Simulation summary

Crystal; Space group; Case; Functional; Remark; Surface energy per unit area [J/m2]
Rh2Ni3(001) surface; #71; 12.8 Å thick film; GGA-PBEsol; -; 2.54
SrAgBi(110) surface; #216; 10.0 Å thick film; r²SCAN; -; 0.56
Ag2ZnF5(001) surface; #63; 5.3 Å thick film; MS-B86bl; doubtful: it includes the strain energy of another functional's geometry; 0.15
ordered Mg0.5Hg0.5S(010) surface; #8; 7.6 Å thick film; GGA-PBEsol; -; 0.39
ordered ZnSe0.4Te0.6(100) surface; #44; 8.3 Å thick film; HSE; -; 0.28
Sc5PSe4(100) surface; #87; 17.0 Å thick film; r²SCAN; -; 0.95
ZrCuGa(100) surface; #62; 12.9 Å thick film; HSE; doubtful: it includes the strain energy of another functional's geometry; 2.10
Pt2Te(0001) surface; #194; 13.0 Å thick film; GGA-PBEsol; -; 2.08